Calculated properties

- tetragonal TiPt2Ni in P4/mmm, at the lattice parameters of ZrPt2Ni: DFT (PBEsol) magnetic moment 0.00 μ_B/atom